formula  case  theory  remark  thermochemical onset at 0 K [eV]
the gas-phase dissociative electron attachment e⁻ + GeF3Cl → GeF2Cl + F⁻  -  r2SCAN-D4//ωB97X-D3(BJ)  not checked against measurements  1.83
formation of the TiH2(SH)⁺/H⁻ ion pair (cation rearranged) in electron collisions with free TiH3(SH) molecules  -  r2SCAN-D4//ωB97X-D3(BJ)  not checked against measurements  8.96
gas-phase dissociative electron attachment e⁻ + HfCp(OMe) → HfCp + OCH3⁻  -  PBE0-D3(BJ)//ωB97X-D3(BJ)  not checked against measurements  3.73
gas-phase dissociative electron attachment e⁻ + CH2=CMeCOOMe → CH3C(CH2)C(O)OCH2⁻ + H  parent molecule: methyl methacrylate  r2SCAN-D4//ωB97X-D3(BJ)  not checked against measurements  3.33
dissociative electron attachment to gas-phase ScF3 yielding ScF2⁻ + F  -  r2SCAN-D4//ωB97X-D3(BJ)  not checked against measurements  5.88
gas-phase ion-pair formation e⁻ + Mo(O)Et → MoEt⁺ (rearranged) + O⁻ + e⁻  -  B2GP-PLYP-D3(BJ)//ωB97X-D3(BJ)  not checked against measurements  11.49
gas-phase dissociative ionization e⁻ + Sn(OtBu) → Sn + OtBu⁺ (rearranged) + 2 e⁻  -  PBE0-D3(BJ)//ωB97X-D3(BJ)  not checked against measurements; an atom's spin-orbit lowering may be too small  9.03
the gas-phase ion-pair formation e⁻ + Me2SO → CH3SO⁻ + CH3⁺ + e⁻  parent molecule: dimethyl sulfoxide  B2GP-PLYP-D3(BJ)//ωB97X-D3(BJ)  not checked against measurements  10.98
gas-phase dissociative electron attachment e⁻ + Sn(allyl)Cl3 → SnCl3 + allyl⁻  -  B2GP-PLYP-D3(BJ)//ωB97X-D3(BJ)  not checked against measurements  1.81
gas-phase dissociative ionization e⁻ + RhCp(CO)(NMe3) → Rh(CO)(NMe3) + Cp⁺ + 2 e⁻  -  B2GP-PLYP-D3(BJ)//ωB97X-D3(BJ)  not checked against measurements  11.38
F-atom loss on electron ionization of gaseous SiF3(OAc) (products: SiF2(OAc)⁺ + F + 2 e⁻)  -  r2SCAN-D4//ωB97X-D3(BJ)  not checked against measurements  13.35
gas-phase electron-impact dissociative ionization e + HfCl3(NH2) → HfCl3⁺ + NH2 + 2e  -  B2GP-PLYP-D3(BJ)//ωB97X-D3(BJ)  not checked against measurements  12.42
gas-phase dissociative ionization e⁻ + Te(SiMe3)F → Te(SiMe3) + F⁺ + 2 e⁻  -  ωB97M-V//ωB97X-D3(BJ)  not checked against measurements  20.83
gas-phase dissociative ionization e⁻ + Mo(CO)5(CNMe) → Mo(CO)5⁺ + CNMe + 2 e⁻  CNMe: methyl isocyanide  B2GP-PLYP-D3(BJ)//ωB97X-D3(BJ)  not checked against measurements  10.41
gas-phase ion-pair formation e⁻ + pyrazine → C4H3N2⁺ (SMILES [c]1cnccn1) + H⁻ + e⁻  -  PBE0-D3(BJ)//ωB97X-D3(BJ)  not checked against measurements  11.92
gas-phase ion-pair formation e⁻ + MnCp → Mn⁺ + Cp⁻ + e⁻  -  B2GP-PLYP-D3(BJ)//ωB97X-D3(BJ)  not checked against measurements  7.88